Computed values

TaUCaO6 [No. 163] | r2SCAN+U | net moment: 0.1 μB per atom
ZrCuLa2O6 [No. 11] | r2SCAN+U | net moment: 0.0 μB per atom